Simulation summary

We ran GGA-PBE on ZrTaSi2 (Pmmm) and found that its density of states within about 0.2 eV of the Fermi level is 0.526 states/eV per atom and its mean Fermi velocity is 5.706 10⁵ m/s. We ran r²SCAN on hexagonal GaSc2P3 (P-6m2, hexagonal) and found that its density of states within about 0.2 eV of the Fermi level is 0.203 states/eV per atom. When Al2Cu (I4/mmm) (at 9 GPa) is calculated with GGA-PBEsol, the density of states within about 0.2 eV of the Fermi level is 0.360 states/eV per atom. We ran PBE+D3(BJ) on VPt2Se4Te2 (P-3m1) (at 4 GPa) and found that its density of states within about 0.2 eV of the Fermi level is 0.471 states/eV per atom, its spin polarisation near the Fermi level is 67.28 % and its largest spin moment on one atom is 1.655 μB. When orthorhombic GaAuIn2P4 (Pmm2, orthorhombic) ((100) biaxial strain, ε_∥ = +2.4%, ε_⊥ = 0) is calculated with GGA-PBEsol, the density of states within about 0.2 eV of the Fermi level is 0.394 states/eV per atom, the energy relative to the unstrained cell is 13.62 meV/atom and the mean in-plane stress, positive in tension is 3.824 GPa. We ran GGA-PBEsol on tetragonal Sn2InAu (P4mm, tetragonal) ((001) plane strained biaxially by +1%) (remark: doubtful: the k-mesh, or the interpolation on it, may be too coarse) and found that its density of states within about 0.2 eV of the Fermi level is 0.436 states/eV per atom and its mean Fermi velocity is 8.202 10⁵ m/s. We ran LDA on In5Sn (R32) (-2% biaxial strain in the (0001) plane) (remark: doubtful: the k-mesh, or the interpolation on it, may be too coarse) and found that its density of states within about 0.2 eV of the Fermi level is 0.522 states/eV per atom. We ran LDA on orthorhombic NbTi (Cmmm, orthorhombic) and found that its density of states within about 0.2 eV of the Fermi level is 1.645 states/eV per atom and its mean Fermi velocity is 3.823 10⁵ m/s. We ran r²SCAN on cubic MoSi (P2_13, cubic) and found that its density of states within about 0.2 eV of the Fermi level is 0.627 states/eV per atom. When monoclinic Al4Ni3 (C2/m, monoclinic) ((100) biaxial strain, ε_∥ = +2.4%, ε_⊥ = 0) is calculated with GGA-PBEsol, the density of states within about 0.2 eV of the Fermi level is 0.507 states/eV per atom, the energy relative to the unstrained cell is 12.01 meV/atom and the mean in-plane stress, positive in tension is 5.613 GPa. When trigonal ScMnBe2Si2 (P-3m1, trigonal) (under 4 GPa pressure) is calculated with LDA, the density of states within about 0.2 eV of the Fermi level is 0.421 states/eV per atom. When orthorhombic Pt2Co3Fe3 (Pmmm, orthorhombic) is calculated with rSCAN, the density of states within about 0.2 eV of the Fermi level is 0.701 states/eV per atom, the spin polarisation near the Fermi level is -61.47 % and the largest spin moment on one atom is 3.059 μB.